[DFT-r2SCAN] am-InGaZnO4, O atom (of a hydroxyl; neighbours Ga at 1.90 Å (which has 4 O), In at 2.25 Å (6 O); H at 0.988 Å; 0.99 Å from the defect) at interstitial H (charge -1; as a hydroxyl; nearest metals Ga at 2.4 Å, In at 2.6 Å, Ga at 2.7 Å, Zn at 2.8 Å and In at 3.3 Å) (remark: such values missed their lab check; a learned potential made the glass; it may ionize in a larger cell; metals trap two of the electrons, and in HSE06 such forms are almost never as stable as charge +1): ¹⁷O NMR quadrupolar coupling parameter C_Q = 6.39 MHz, electric-field-gradient (EFG) asymmetry η = 0.74